DFT results

Crystal & Symmetry & Case & Method & Result \\
\hline
trigonal MgZnSSe & P3m1 & - & LDA (VWN) & theoretical band gap 1.73 eV \\
hexagonal Ni2Ge & P63/mmc & +3% strain along the [0001] axis, no transverse cell relaxation & DFT-PBEsol & mean distance to the nearest neighbour 2.392 Å; shortest distance from Ni to its first shell of neighbours 2.296 Å; longest distance from Ni to its first shell of neighbours 2.634 Å \\